transition-state theory on HSE06-D3(BJ)//r2SCAN+rVV10 predicts that the reaction BH3(g) → BH2* + H* (dissociative adsorption; BH2 goes to the Sn atom and H to the Ge atom) at the two atoms of one dimer (bare Ge and bare Sn) on otherwise H-terminated Ge(001)-(2×1) (2.56 nm² cell) (remark: r2SCAN+rVV10 missed its lab check on barriers) has a log10 of the rate constant of crossing the barrier in s⁻¹ (from the adsorbed state, 300 °C) of 11.4, a log10 of the rate constant of crossing the barrier in s⁻¹ (from the adsorbed state, 400 °C) of 11.7 and a log10 of the rate constant of crossing the barrier in s⁻¹ (from the adsorbed state, 500 °C) of 11.8.
RPBE//rev-vdW-DF2 gives atomic bromine adsorbed on TiN(100) exposing both N and Ti atoms (remark: the same calculation in rev-vdW-DF2 missed its lab check) an adsorption energy (negative if bound) of -3.10 eV and a formation energy (against HBr(g) and H2(g)) of -1.51 eV.
HSE06 on r2SCAN geometries gives a Ga atom (bonded to 5 O; 3.96 Å from the defect) at an O vacancy (charge +2; the missing O was bonded to 3 Ga; nearest metals Ga at 2.3 Å, Ga at 2.4 Å, Ga at 2.7 Å, Ga at 3.0 Å and Ga at 3.3 Å) in amorphous Ga2O3 (remark: such values missed their lab check; a learned potential made the glass) a quadrupole coupling C_Q of ⁷¹Ga of -22.0 MHz.
r2SCAN on r2SCAN+rVV10 geometries predicts that an O atom (bonded to C and Hf) of intact adsorbed Hf(OMe)4 on clean Ru(0001) (coverage 0.99 per nm²) has a Bader charge of O (ground state) of -1.23 e.
r2SCAN ΔSCF on r2SCAN+rVV10 geometries gives a C atom (bonded to H, 2 C and Sc; one of 15 alike) of gaseous tris(cyclopentadienyl)scandium (ScCp3) (isolated molecule) (remark: its lab check passed, but lacked some of these elements) a core-level C 1s binding energy (from the vacuum level, calibrated to one measured line) of 289.58 eV, a core-level C 1s binding-energy shift (relative to C bonded to 4 H in gaseous CH4) of -1.26 eV, an initial-state part of the C 1s shift (relative to C bonded to 4 H in gaseous CH4) of 0.49 eV and a final-state (screening) part of the C 1s shift (relative to C bonded to 4 H in gaseous CH4) of -1.75 eV.
PBE0-D3(BJ)//ωB97X-D3(BJ) gives the gas-phase dissociative electron attachment e⁻ + TaCl4(OPh) → TaCl4⁻ + OPh (remark: not checked against measurements; a ground state's spin is unsure) a thermochemical threshold energy at 0 K of 1.42 eV.
r2SCAN with semicore states gives an O atom (bonded to 1 In and 3 Zn at 1.94 to 2.12 Å) (the 3rd highest in coupling of 3 such) in a-InZnO (In:Zn = 1:2) (defect-free, quenched sample 1) (remark: such values missed their lab check; a learned potential made the glass) a quadrupole coupling C_Q of ¹⁷O of -2.09 MHz.
r2SCAN+rVV10 predicts that polar orthorhombic (Pca21) HfO2 with Gd on 6.25% of the cation sites and compensating vacancies on 1.56% of the O sites ((111) film at +3% biaxial strain, one quasi-random Hf30Gd2O63 cell) has an effective coordination number of Gd of 6.5, a mean bond length of Gd of 2.317 Å, an effective coordination number of Hf of 6.4, a mean bond length of Hf of 2.136 Å, an effective coordination number of O of 3.3 and a mean bond length of O of 2.144 Å.
CCSD(T)//ωB97X-D3(BJ) gives the RhO$_2$⁻ + O dissociation channel of electron attachment to an isolated RhO$_3$ molecule (remark: not checked against measurements) a thermochemical threshold energy at 0 K of 0.06 eV.
r2SCAN on r2SCAN+rVV10 geometries predicts that reacted H2O2 (split into OH (on Si) and OH (on Co and Si)) on bare CoSi$_2$(111) slab whose topmost trilayer is Si–Co–Si (coverage 0.91 per nm²) (remark: other products may be lower) has a work function with the adsorbate of 4.89 eV.
r2SCAN+rVV10 predicts that the reaction Si-N + HF → Si-F + H-N of one molecule with one Si-N bond in amorphous hydrogenated silicon carbonitride (a-SiCN:H) containing 21 at.% hydrogen (Si$_{46}$N$_{32}$C$_{26}$H$_{28}$ model) (at one 1.81 Å bond picked for a low transition state, with the attacked Si bonded to 2 N and 2 C, and the leaving N to 3 Si at angles of 95° and 130° to the bond, at the transition state) (remark: the glass is a bond-switching model; the highest of 2 saddles) has a Bader charge of the attacked Si of 2.86 e, a Bader charge of the leaving N of -2.10 e, a Bader charge of the molecule's F of -0.81 e and a Bader charge of the transferred H of 0.53 e.
HSE06 on r2SCAN geometries predicts that an O atom (of a hydroxyl; neighbours Ga at 1.88 Å (which has 4 O), In at 2.13 Å (5 O); H at 0.972 Å; 0.97 Å from the defect) at interstitial H (charge -1; as a hydroxyl; nearest metals Ga at 2.3 Å, In at 2.7 Å, Ga at 2.9 Å, In at 2.9 Å and Ga at 2.9 Å) in amorphous mixed oxide of indium, gallium and zinc in the atomic proportions 2:2:1 (remark: such values missed their lab check; a learned potential made the glass; metals trap two of the electrons, and in HSE06 such forms are almost never as stable as charge +1; the sign means little, as η is near 1) has a quadrupole coupling C_Q of ¹⁷O of 6.86 MHz and a field-gradient asymmetry η of 0.77.
LAK on r2SCAN geometries gives an O vacancy (charge +1; the missing O was bonded to 1 In, 2 Ga and 1 Zn; nearest metals Ga at 1.8 Å, In at 2.3 Å, Zn at 2.7 Å, Ga at 2.8 Å and Zn at 3.2 Å) in amorphous In-Ga-Zn oxide (In:Ga:Zn = 1:4:1) (remark: not checked against measurements; a learned potential made the glass; this form is never the stable one in HSE06) a standard deviation of the whole ESR pattern from In, Ga and H hyperfine splittings of 119.5 mT, a standard deviation of the whole ESR pattern from In, Ga and H hyperfine splittings (without the nucleus that adds most) of 74.8 mT and a participation ratio of the spin (as a share of a cell of about 170 atoms) of 0.042.
r²SCAN predicts that N in an interstitial position in W (in the lowest form on its migration path) (remark: the same calculation in PBEsol missed its lab check) has a relaxation volume of 7.6 Å³.
optB88-vdW//rev-vdW-DF2 gives the reaction Ta((CH3)3CN)(NH)* → Ta(NH)* + (CH3)3CN* on N-terminated ε-TaN(10-11) (remark: the same calculation in rev-vdW-DF2 missed its lab check; the saddle has no imaginary mode on a rigid slab) an activation barrier from the adsorbed reactant of 1.35 eV.
PBEsol (partly with r2SCAN force constants) + T-matrix and Boltzmann transport gives C in an interstitial position in AlN (charge -2, no free-carrier scattering, 1e20 defects/cm³, averaged over directions) (remark: the same calculation in r2SCAN missed its lab check on dopants that give free carriers; the defect's scattering is probably a little low; from a small supercell, whose images affect the defect strongly) a lattice thermal conductivity at 200 K of 175 W/(m K), a lattice thermal conductivity at 400 K of 99.4 W/(m K) and a lattice thermal conductivity at 600 K of 72.2 W/(m K).
HSE06-D3(BJ)//r2SCAN+rVV10 predicts that the reaction O-H* + WF6 → O-WF5* + HF at a full inhibitor layer of bis(dimethylamino)dimethylsilane (bound by SiMe2(NMe2)2 + H* → SiC4H12N* + C2H7N; 2.1 per nm²) on amorphous SiO2 with 4.1 OH per nm² (1.45 nm² cell) (remark: not checked against measurements; one patch of a glass that a learned potential made; the slab has a lower form) has a transition-state energy (relative to the separated reactants) of 0.91 eV, an activation barrier (from the adsorbed state) of 1.37 eV, a shift of the transition-state energy by the inhibitor (inhibited less uninhibited surface, each at its best site) of 0.83 eV, a reaction energy (from the separated reactants to the adsorbed products) of 0.29 eV and a reaction energy (from the separated reactants to the separated products) of 0.33 eV.
scalar-relativistic r2SCAN predicts that an isolated pair of neutral Cd and In atoms (lowest electronic state found) has an energy of the next electron configuration found above the lowest (2.6 Å apart) of 0.66 eV and an energy of the next electron configuration found above the lowest (2.8 Å apart) of 0.45 eV.
LC-ωPBE-D3(BJ)/SMD//B3LYP-D4 gives neutral Si–Ge bond hydrolysis in SiH$_2$(GeH$_3$)–GeH$_3$ (SiGe cluster model) in water (3 further explicit waters, in pure water, associative path) (remark: this method missed its lab check; the change with temperature is unreliable; ωB97M-V's barriers for Ge and SiGe are far above those from measured etch rates) a log10 of the Eyring rate per bond in s⁻¹ (80 °C, in pure water) of -7.2 and a log10 of the Eyring rate per bond in s⁻¹ (160 °C, in pure water) of -5.0.
r2SCAN ΔSCF on r2SCAN+rVV10 geometries predicts that a Cl atom (bonded to Al and 2 Ni of the surface) of reacted MoOCl4 (split into Cl3MoO (on Al and Ni) and Cl (on Al and Ni)) on pristine NiAl(110) (coverage 1.08 per nm²) (remark: not checked against measurements; other products may be lower) has a core-level Cl 2p3/2 binding-energy shift (relative to Cl bonded to Mo in gaseous MoOCl4, after adding the adsorbate-free surface's work function) of -2.04 eV, an initial-state part of the Cl 2p3/2 shift (relative to Cl bonded to Mo in gaseous MoOCl4, after adding the adsorbate-free surface's work function) of 0.34 eV and a final-state (screening) part of the Cl 2p3/2 shift (relative to Cl bonded to Mo in gaseous MoOCl4, after adding the adsorbate-free surface's work function) of -2.38 eV.
rev-vdW-DF2//r2SCAN+rVV10 predicts that the reaction Ge2H6(g) → GeH3* + GeH3* (dissociative adsorption; the two halves go to facing atoms of two dimer rows) at whichever two nearby dimer atoms give the lowest path (bare Si and bare Si) on clean Si(001)-(2×1) surface (2.36 nm² cell) (remark: r2SCAN+rVV10 missed its lab check on barriers; a state with two lone dangling bonds may have a lower, spin-polarized form) has an activation barrier (from the adsorbed state) of 0.60 eV, a transition-state energy (relative to the separated reactants) of -0.08 eV, a reverse barrier of 1.76 eV and an overall barrier (largest rise from any state to a later one) of 0.60 eV.
DD-PBE0 on HSE06 geometries gives a vacancy of O next to a vacancy of O in monoclinic HfO2 [P21/c] (charge -3, spin 1/2, on the O site with 4 Hf at a mean 2.20 Å and the O site with 4 Hf at a mean 2.20 Å, about Ci symmetry) a net spin on all the Hf atoms of 0.74 electrons and a net spin on all the O atoms of 0.26 electrons.
r2SCAN+rVV10 gives wurtzite AlN with Zn on 16.7% of the cation sites and Zr on 16.7% of the cation sites ((0001) film at +3% biaxial strain, one quasi-random Al32Zn8Zr8N48 cell) a density of 4.124 g/cm³, an effective polar phonon frequency (perpendicular to c) of 545 cm-1 and an effective polar phonon frequency (along c) of 430 cm-1.
HSE06-D3(BJ)//r2SCAN+rVV10 gives the etch step (*N)2SiF2 + FNO(g) → (*N)SiF3 + *N(NO) (FNO breaking the Si-N back bond; once the site has reacted with 1 HF; the site also has a dative bond to *NH2) on β-Si$_3$N$_4$(0001) with 6.0 × 10^14 cm⁻² NH$_2$ and 6.0 × 10^14 cm⁻² NH (1.50 nm² cell) (remark: not checked against measurements; other bonds change too) a reaction energy (from the separated reactants to the product, at the best site found) of -0.69 eV.
r2SCAN with a full core hole gives an O atom (neighbours In at 2.08 Å (which has 6 O), In at 2.12 Å (5 O), In at 2.17 Å (5 O)) in amorphous mixed oxide of indium, gallium and zinc in the atomic proportions 10:1:1 (defect-free, quenched sample 4, 1 eV broadening, energy scale calibrated to ZnO's measured peak) (remark: such values missed their lab check; a learned potential made the glass) an onset of the O K-edge absorption (where the cross-section reaches 0.25 Mb) of 530.87 eV, a centroid of the O K-edge absorption (over 528 to 548 eV) of 538.38 eV, a peak energy of the O K-edge absorption (1st of 5 peaks) of 532.5 eV, a peak energy of the O K-edge absorption (2nd of 5 peaks) of 536.7 eV, a peak energy of the O K-edge absorption (3rd of 5 peaks) of 539.4 eV and a peak energy of the O K-edge absorption (4th of 5 peaks) of 542.1 eV.
RPBE on rescaled r2SCAN geometries predicts that the bound vacancy–chlorine pair in Ir [#225] (vacancies in equilibrium, under 1 bar of Cl2, if no compound forms) (remark: not checked against measurements) has a log10 of the solubility in Cl atoms per host atom (100 °C) of -64.5, a log10 of the solubility in Cl atoms per host atom (400 °C) of -37.3 and a log10 of the solubility in Cl atoms per host atom (800 °C) of -24.6.
r²SCAN gives an O atom (bonded to 1 In, 1 Ga and 2 Zn; to 1 In, 1 Ga and 1 Zn without the defect; 3.95 Å from the defect) at an O vacancy holding one H (charge +1; as H on metal; the missing O was bonded to 2 In and 2 Zn; nearest metals In at 1.9 Å, Zn at 2.5 Å, In at 2.6 Å, Zn at 3.0 Å and Zn at 3.4 Å) in amorphous In-Ga-Zn oxide (In:Ga:Zn = 1:1:2) (remark: such values missed their lab check; a learned potential made the glass) a quadrupole coupling C_Q of ¹⁷O of -2.76 MHz and a field-gradient asymmetry η of 0.30.
DFT-LDA gives In- and Nb-codoped o-Hf$_{0.5}$Zr$_{0.5}$O$_2$ (Pca2₁), In at 12.5% and Nb at 12.5% of the cation sublattice (stress-free, one quasi-random Hf12Zr12In4Nb4O64 cell, uniform polarization reversal with the polar and spacer layers swapping roles) (remark: not checked against measurements) an energy of the reversed state relative to the start, with the dopants left in place of -0.9 meV per formula unit and a spontaneous polarization (half the charge switched along c) of 56.7 μC/cm².
optB88-vdW//rev-vdW-DF2 gives cyclo[CH(SiCl)CHCHCHCH]/RhSi(011) (MnP type, Si termination, axes b < a < c) (remark: the same calculation in rev-vdW-DF2 missed its lab check) a formation energy (against HCl(g), SiH4(g), CH4(g) and H2(g)) of 2.98 eV.
r2SCAN+rVV10//rev-vdW-DF2 predicts that the CH$_3$C(N)CH$_2$O/Cu(111) adsorption system (remark: the same calculation in rev-vdW-DF2 missed its lab check) has a formation energy (against CH4(g), NH3(g), H2O(g) and H2(g)) of 3.88 eV.
B2GP-PLYP-D3(BJ)//ωB97X-D3(BJ) predicts that the gas-phase dissociative ionization e⁻ + ZnCl(hfac) → Zn(hfac)⁺ + Cl + 2 e⁻ (hfac: hexafluoroacetylacetonato) (remark: not checked against measurements) has a thermochemical threshold energy at 0 K of 12.23 eV.
HSE06 on r2SCAN geometries predicts that an O atom (bonded to 2 In and 2 Zn at 1.95 to 2.19 Å) in amorphous mixed oxide of indium, gallium and zinc in the atomic proportions 1:3:2 (defect-free, quenched sample 3) (remark: such values missed their lab check; a learned potential made the glass; the sign means little, as η is near 1) has a quadrupole coupling C_Q of ¹⁷O of -1.76 MHz.